First-principles data

With hybrid DFT (HSE06), we obtain for V7Ru (Im-3m) an electronic density of states near the Fermi level (within about 0.4 eV) of 1.030 states/eV per atom.
Calculations on the (100) BaLaSi2 surface (Cmcm) (11.4 Å thick layer) with TASK yield an electronic density of states near the Fermi level (within about 0.2 eV) of 0.555 states/eV per atom.
With DFT (PBEsol), we obtain for MgCu4P2 (P42/mnm) an incompressibility of 124 GPa.
With PBEsol+DMFT, we obtain for a (110)-oriented slab of HfFeRhAl (thickness ≈ 9 Å, Ga substituted for the outermost Al) a theoretical band gap of 0.00 eV.